Calculated properties

Compound & Space group & Theory & Remark & Result \\
\hline
Zr$_2$MoN & #71 & GGA-PBEsol & - & lowest optical phonon at the zone centre (negative if imaginary) 152.4 cm⁻¹ \\
H$_2$AlBr$_5$ & #1 & PET-OMat-S+D3(BJ) (machine-learned potential) & - & volume 27 Å³/atom \\
AgSn$_2$Sb & #160 & GGA-PBEsol & - & bulk modulus 59 GPa \\
Ca$_2$PdAgP$_2$ & #187 & HSE06 hybrid DFT & - & calculated band gap 0.0 eV \\
LaAlSeS & #6 & TPSS & doubtful: the cell and its end members may not have kept one structure & energy of mixing from LaAlSe2 and LaAlS2 in the P21/m structure 16.21 meV/atom \\
BaSrAlTaO$_6$ & #216 & DFT-LDA & - & energy of formation -3.5 eV/atom \\
CsKS & #131 & r2SCAN meta-GGA & without LO-TO splitting & top optical phonon 179 cm-1 \\
La$_2$Ni$_2$AlSi & #99 & GGA-PBEsol & without LO-TO splitting & top optical phonon 328 cm-1 \\